With r2SCAN+rVV10, we obtain for the (10-10) surface of SiC in P63/mmc (9.9 Å film) an electron work function of 6.26 eV. When SiC (phase not stated) is measured, the work function is 3.5 eV (effective Richardson value, thermionic emission). With vdW-DF, we obtain for the (110) orthorhombic As$_{2}$Fe$_{2}$LiZn surface in No. 51 (5.8 Å film) (remark: doubtful) an electron work function of 4.31 eV. With revPBE, we obtain for a (0001)-oriented film of GaP (about 13 Å thick, with In for the outermost Ga) an electron work function of 4.68 eV. With DFT-PBEsol, we obtain for the (11-20) rhombohedral NiSi$_{4}$Ti surface in No. 166 (7.3 Å film) an electron work function of 4.58 eV. Calculations on the (111) cubic La$_{3}$Sn surface in No. 221 (11.7 Å film) with DFT-PBE yield an electron work function of 3.05 eV. Calculations on the (001) cubic ReSTe surface in No. 216 (10.0 Å film) with DFT-PBEsol yield an electron work function of 4.67 eV. With optB86b-vdW, we obtain for a neutral Sb vacancy (next to 3 S and 3 Te) in a sheet of S$_{2}$Sb$_{2}$SnTe$_{2}$ (under -0.5% of biaxial strain in its plane, 28-atom cell) (remark: doubtful) an electron work function of 5.26 eV. Calculations on the (0001) hexagonal Pb$_{2}$W surface in No. 180 (12.7 Å film) with DFT-r2SCAN yield an electron work function of 4.17 eV. With DFT-r2SCAN, we obtain for the (11-20) hexagonal CuNi surface in No. 187 (6.2 Å film) (remark: doubtful) an electron work function of 4.51 eV. Calculations on the (10-10) trigonal AgAuSn$_{2}$ surface in No. 164 (7.4 Å film) with DFT (LDA) yield an electron work function of 4.44 eV. With DFT-PBE, we obtain for the (010) orthorhombic IrMoO$_{5}$ surface in No. 38 (3.9 Å film) an electron work function of 5.68 eV. Calculations on an atomically thin sheet of NbS$_{8}$Sb$_{2}$Ta with DFT-HSE06 yield an electron work function of 5.60 eV. Calculations on the (11-20) delta-NW surface in No. 187 (7.2 Å film) with DFT-PBEsol yield an electron work function of 4.65 eV. As measured, NW (phase not stated) has a work function of 5 eV. With DFT-r2SCAN, we obtain for the (110) orthorhombic Fe$_{2}$MnNi$_{3}$ surface in No. 47 (8.1 Å film) an electron work function of 4.78 eV. With DFT-r2SCAN, we obtain for the (0001) surface of hcp Cu in P63/mmc (6.2 Å film) an electron work function of 4.82 eV. Measurements on Cu (phase not stated) find a work function of 4.48 eV (approximate, surface state affects value, photoelectric threshold). With DFT-r2SCAN, we obtain for the (100) surface of Cu2As in P4/nmm (9.4 Å film) an electron work function of 4.90 eV.